| formula | space group | system | method | remark | result |
|---|---|---|---|---|---|
| F on O's site in amorphous InGaZnO4 | - | Fermi level at the conduction band minimum, against ½F2 and ½O2 | DFT-r2SCAN | a learned potential made the glass; not checked against measurements; some sites trap no further electrons | std. dev. of formation energy over sites, q = +1 0.31 eV |
| amorphous Ga-Zn-O with Ga:Zn = 1:1 | - | O vacancy holding one H (charge 0; as H on metal; the missing O was bonded to 2 Ga and 1 Zn; nearest metals Ga at 1.6 Å, Ga at 1.9 Å, Zn at 2.5 Å, Zn at 3.0 Å and Zn at 3.3 Å) | DFT-r2SCAN | not checked against measurements; a learned potential made the glass; this form is never the stable one in HSE06 | square root of the second central moment of the full EPR spectrum due to In, Ga and H hyperfine interactions 79.9 mT; standard deviation of the complete electron paramagnetic resonance line shape from hyperfine coupling to all indium, gallium and hydrogen nuclei but the single largest contributor 8.7 mT; normalized participation ratio of the spin density (~160-atom cell) 0.043 |
| Al adatom on a CsCl-type RuAl(111) surface whose outermost layer is aluminum | - | ideal cut, lowest-energy termination | PBEsol + transition-state theory with r2SCAN vibrations | the same calculation in r2SCAN missed its lab check on pure metals' adatoms; this ideal face wouldn't be stable in equilibrium; uses lower magnetic states in which it wasn't relaxed | log10 D of the defect itself, not weighted by its concentration, in cm²/s at 300 °C -10.3 |
| clean anatase TiO₂(101) | - | surface O atom (bonded to 2 Ti, and to Mo of the adsorbate; level with the adsorbate-free surface's top heavy atom) beside intact adsorbed MoO2Cl2, coverage 0.86 per nm² | HSE06 ΔSCF on r2SCAN+rVV10 geometries | its lab check passed, but had no case like this; partly dissociated, with a bond stretched by over 18% | O 1s binding energy (referenced to the vacuum level of the adsorbate-free surface, calibrated to one measured line) 536.33 eV; oxygen 1s core-electron binding energy shift (ΔCEBE) from the same level in the substrate 0.68 eV |
| amorphous oxide with a metal composition of In:Ga:Zn = 2:1:1 | - | O atom (bonded to 3 In and 1 Ga; 3.57 Å from the defect) at interstitial H (charge -1; as a hydroxyl; nearest metals Ga at 2.5 Å, Ga at 2.6 Å, In at 2.8 Å, Ga at 3.1 Å and Ga at 3.1 Å) | DFT-r2SCAN | not checked against measurements; a learned potential made the glass; it may ionize in a larger cell; metals trap two of the electrons, and in HSE06 such forms are almost never as stable as charge +1; includes a lasting rearrangement of the glass; without the cell's charged background, about 0.2 eV higher per unit of positive charge; with the core hole its sign may differ | initial-state O 1s core-level binding energy shift relative to the O average in the defect-free film 0.24 eV; O 1s binding energy shift without final-state effects, relative to the same atom in the absence of the defect 0.07 eV |
| bare tungsten(110) | - | reaction [C6H5N]H* + Mo(NtBu)2(NMe2)2 → [C6H5N]Mo(NtBu)2(NMe2)* + HNMe2 (Mo(NtBu)2(NMe2)2 = bis(tert-butylimido)bis(dimethylamido)molybdenum) at a full inhibitor layer of aniline (bound by aniline → C6H6N* + ½ H2; 2.0 per nm²), 1.48 nm² cell | r2SCAN+rVV10 | not checked against measurements | E(adsorbed products) − E(separated reactants) -1.22 eV; overall energy change of reaction from isolated reactants to isolated products -1.23 eV |
| amorphous Ga-Zn-O with Ga:Zn = 5:1 | - | O atom (bonded to 3 Ga; 2.61 Å from the defect) at an O vacancy holding one H (charge -1; as H on metal; the missing O was bonded to 2 Ga and 1 Zn; nearest metals Ga at 1.2 Å, Ga at 1.8 Å, Zn at 2.5 Å, Ga at 3.3 Å and Ga at 3.3 Å) | LAK on r2SCAN geometries | such values missed their lab check; a learned potential made the glass; metals trap two of the electrons, and in HSE06 such forms are almost never as stable as charge +1 | NQCC C_Q for ¹⁷O 4.87 MHz |
| 4-atom Cu cluster on H-passivated Si(111) with one H per surface Si atom | - | lowest form found, unreacted with the surface | DFT-PBEsol | the same calculation in r2SCAN+rVV10 missed its lab check; rests on an intact structure that is metastable against reacting with the surface | formation energy per atom with respect to bulk metal 1.39 eV; average binding energy per atom of the supported cluster, free-atom reference (positive = bound) 2.69 eV; energy cost of dividing into two surface-bound clusters with 2 and 2 atoms 2.01 eV |
| gaseous ZnMe(OtBu) | - | name: (tert-butoxo)(methyl)zinc | ωB97M-V without VV10//ωB97X-D3(BJ) | - | permanent dipole moment 1.28 D |
| phosphorus-doped oxide (PSG) with 1 P per 8 Si (Si₃₂P₄O₇₄ cell) | - | reaction P-O + H2O → P-OH + H-O of one molecule with one P-O bond, at one 1.57 Å bond picked as typical, with the attacked P bonded to 4 O, and the leaving O to 1 P and 1 Si at an angle of 132° to the bond, at the transition state | r2SCAN+rVV10 | the glass is a bond-switching model; the highest of 2 saddles; the H passes by way of another atom; a higher saddle may lie on the way | partial charge of the attacked phosphorus from Bader analysis 3.72 e; Bader charge of the leaving oxygen -1.59 e; Bader charge of the oxygen from the molecule -1.28 e; net Bader charge on the transferring H 0.63 e |
| Ca₂MgPt₂ | Immm | - | RPBE | not checked against measurements | electron-phonon mass enhancement parameter λ 0.202; a-axis transport EPC constant 0.197; λtr (∥ b) 0.206; λtr along the c axis 0.184; Allen-Dynes logarithmic average phonon frequency 12.2 meV |
| amorphous silicon oxycarbide with 9% C and no H (modelled as Si42C10O64) | - | one Xe atom, at one cell's bottleneck, in a ring of 12 Si, 1 C and 11 O atoms, centred 2.75 Å from the nearest atom of the undisturbed glass, closest contact Xe to O 2.95 Å | r2SCAN+rVV10 | the glass is a bond-switching model; the top is approximate, as no saddle converged | hop length d over the migration barrier 6.3 Å; largest net host-atom displacement for the hop across the barrier 0.0 Å; single-hop migration barrier from the shallower site (coarser settings) 0.70 eV; migration energy Em for that individual jump from its deeper side, computed with coarser settings 0.73 eV |